Simulation summary

Se$_{2}$Cl (C2/m, monoclinic) by HSE06+D3(BJ) → mean atomic volume 24.5 Å^3/atom